DFT-r2SCAN run on ZrTe [P-6m2] finished: interband contribution to ε_2 at 3 eV = 13, interband contribution to ε_2 at 5 eV = 12
DFT-r2SCAN run on orthorhombic HfCoIn [Cmcm] finished: elastic stiffness C44 = 62.2 GPa, elastic stiffness C55 = 53.2 GPa, elastic stiffness C66 = 40.9 GPa
r²SCAN+rVV10 run on rhombohedral ZrSnSe2 [R-3m] finished: number of electrons in occupied 4d states per Zr atom = 2.9, number of electrons in occupied 5s states per Sn atom = 1.8, occupied Sn 5s band center relative to the Fermi level = -6.55 eV, number of electrons in occupied 5p states per Sn atom = 2.1, occupied Sn 5p band center relative to the Fermi level = -2.69 eV, number of electrons in occupied 4p states per Se atom = 4.5
DFT-r2SCAN run on hexagonal SrMgAu [P-62m] finished: strontium 4d density of states at the Fermi energy per eV per strontium atom = 0.86, gold 5d density of states at the Fermi energy per eV per gold atom = 0.049
DFT-r2SCAN run on Ag2SiS3 [Cc] finished: elastic stiffness C11 = 69.0 GPa, elastic stiffness C12 = 45.5 GPa, elastic stiffness C13 = 41.0 GPa, elastic stiffness C22 = 102 GPa, elastic stiffness C23 = 49.1 GPa, elastic stiffness C33 = 92.1 GPa
DFT-r2SCAN run on Sc6MgAg5 [Immm] finished: reflectivity (450 nm) = 41 %, reflectivity (550 nm) = 40 %, reflectivity (633 nm) = 44 %, reflectivity (650 nm) = 46 %
DFT-r2SCAN run on Y12Co6Al [Im-3] finished: density of states at the Fermi energy = 0.74 per eV per atom
r²SCAN shifted to the HSE06 gap run on CeZnPO [R-3m] finished: calculated absorption threshold measured from the band-gap energy = 0.04 eV, direct absorption edge (α = 10 μm⁻¹) = 2.12 eV, direct absorption coefficient at 589 nm = 7.8 per μm, theoretical maximum power conversion efficiency of a 0.5 μm thick solar cell from direct absorption = 19.8 %
DFT-r2SCAN run on monoclinic LiCaGaN2 [P2_1/c] finished: Ca quadrupolar coupling constant C_Q (absolute value) = 2.03 MHz, frequency of the uppermost Ca NQR line = 0.400 MHz, zz component of the Ga electric-field-gradient tensor in its principal axis system = -2.54 ×10²¹ V/m², quadrupole asymmetry parameter for gallium = 0.58, Ga quadrupolar coupling constant C_Q (absolute value) = 10.5 MHz, frequency of the uppermost Ga NQR line = 5.53 MHz
DFT-r2SCAN run on Heusler Pd2MnGe finished: normalized volume derivative of the magnetic moment, (V/M)(dM/dV) = 0.33, modulus of hydrostatic compression = 149 GPa
DFT-r2SCAN run on HfRuSb [F-43m] finished: reflectivity (450 nm) = 48 %, reflectivity (550 nm) = 25 %, reflectivity (633 nm) = 40 %, reflectivity (650 nm) = 41 %
DFT-r2SCAN run on monoclinic SrLu2F8 [C2/m] finished: Lu quadrupolar coupling constant C_Q (absolute value) = 889 MHz, frequency of the uppermost Lu NQR line = 190 MHz
r²SCAN+rVV10 run on triclinic C12H12Br2CuN2O3 [P-1] finished: closest H–O contact distance = 0.98 Å, closest H–C contact distance = 1.08 Å, closest N–C contact distance = 1.34 Å, smallest carbon–carbon separation d_min = 1.38 Å, closest C–O contact distance = 1.39 Å, closest C–Br contact distance = 1.89 Å
DFT-r2SCAN run on tetragonal Zr6MoZn [I4/mmm] finished: interband contribution to ε_2 at 3 eV = 20, interband contribution to ε_2 at 5 eV = 8.2
DFT-r2SCAN run on tetragonal ScMgCu4In2 [P4/mmm] finished: spectral width of the hyperbolic regime = 0.00 eV, average interband dielectric loss factor ε″ over the 800–2500 nm band = 38
DFT-r2SCAN run on orthorhombic YPtZn2Ga [Imm2] finished: reflectance dip wavelength = 500 nm, reflectivity at the dip wavelength = 46 %